- L12 AgAu₃ (Pm3̄m, No. 221): EAM (force field) (remark: without LO-TO splitting) highest-frequency Γ mode without LO–TO splitting 149 1/cm